Simulation summary

Compound & Symmetry & System & Functional & Remark & Result \\
\hline
amorphous SiO$_2$ with a methylated surface, used as a model of SiOCH, having 2.8 Si-CH$_3$ and 1.4 OH per square nanometer & - & reaction O-H* + PH3 → O-PH2* + H2, in-plane cell area 1.45 nm², pressure of the gas 10 Pa & transition-state theory on r2SCAN+rVV10 & this method missed its lab check on sticking probabilities; one patch of a glass that a learned potential made; the slab may have a lower form & Arrhenius activation energy at 250 °C, relative to the adsorbed state 2.89 eV; log10 of the pre-exponential factor for the reaction from the adsorbed state in s⁻¹ at 250 °C 11.2; log10 k$_{fwd}$ (k$_{fwd}$ in s⁻¹, adsorbed reactant) at 250 °C -16.6; log10 k$_r$ (reverse reaction, k$_r$ in s⁻¹) at 250 °C -13.5; log10 of the fraction of impinging molecules that react at 250 °C -28.2 \\
HfZrO4 & Pc & Al on Zr's site, polar orthorhombic phase, Hf and Zr in alternate (001) planes, charge +1, spin 1, about C1 symmetry, nucleus: Zr with 7 O at 2.00 to 2.51 Å, 2.51 Å from the atom with the most spin & DD-PBE0 on HSE06 geometries & a lower, rearranged state exists; the isotropic part lacks core polarization & ⁹¹Zr dipolar hyperfine term T (A∥ = a$_{iso}$ + 2T) -0.14 MHz \\
bilayer of a-Al$_2$O$_3$ on top of a-SiO$_2$ & - & O atom (bonded to 3 Al at 1.78 to 1.94 Å; 3.5 Å from the defect's centre; 3.7 Å into the amorphous Al2O3 from the interface) at an O vacancy (charge 0; 4.4 Å into the amorphous Al2O3 from the interface) in a stack & r2SCAN ΔSCF on HSE06 geometries & atoms' shifts narrowly missed their lab check; one small model of the interface; includes a wider rearrangement of the stack; atoms move off their sites & change in the same atom's O 1s binding energy on introducing the defect 0.15 eV \\
the reaction AlCpCl2* → AlCl2* + (Cp)* on Al-terminated γ-TiAl(110) & - & - & rev-vdW-DF2 & - & breaking Al-C bond distance at the TS 2.55 Å; magnitude of the TS imaginary frequency with the slab atoms held fixed 19 cm-1; Q$_{ads}$^TS (Bader, net) -1.41 e; zero-point energy correction to the forward activation energy -0.03 eV \\